## B at the Σ11(113)[1-10] STGB in bcc Mo, interstitial impurity, 3.04 impurity atoms per nm²
LAK + Landauer transport results
remark: the same calculation in r2SCAN missed its lab check on pure metals' clean boundaries; may not be converged
change in specific resistance relative to the clean grain boundary: 0.093 fΩ m²
specific resistance: 1.00 fΩ m²
mean reflection coefficient for electrons: 54.1 %
area-normalized Landauer conductance: 0.5395 ×10¹⁵ S/m²

## H solute at the fcc Cu Σ5 (001) twist boundary, interstitial impurity, 1.56 impurity atoms per nm²
r2SCAN + Landauer transport results
remark: this method missed its lab check on pure metals' clean boundaries; may not be converged
change in specific resistance relative to the clean grain boundary: 0.036 fΩ m²
specific resistance: 0.194 fΩ m²
mean reflection coefficient for electrons: 17.7 %
area-normalized Landauer conductance: 0.9114 ×10¹⁵ S/m²